At the HISS level, CuAlSTe [Cc] shows a calculated band gap of 2.9 eV.
At the HSE06 level, Hf3TaN4 [P4/mmm] shows a volume of 11 Å^3/atom.